Simulation summary

[DFT (PBEsol)] orthorhombic Ca3SeSi (space group Imma, orthorhombic), biaxially strained by -3% in the (001) plane (remark: doubtful: the gap is so narrow that the bands may be inverted): reciprocal of the direction-averaged inverse hole effective mass = 0.552 mₑ